Calculated properties

InGaZnO4 in a low-density amorphous state at 5.24 g/cm³, Ga atom (bonded to 4 O at 1.82 to 1.91 Å), defect-free, quenched sample 1; r2SCAN (remark: such values missed their lab check; a learned potential made the glass); quadrupole coupling C_Q of ⁷¹Ga: 20.7 MHz; field-gradient asymmetry η: 0.25
SiHCl3(ads) on a-SiO2, OH site density 4.1 /nm², coverage 0.69 per nm², intact; ωB97M-V//r2SCAN+rVV10 (remark: the same calculation in r2SCAN+rVV10 missed its lab check; one small patch, and a learned potential made the glass; the surface is metastable, as it has a lower form); adsorption energy (negative if bound): -0.68 eV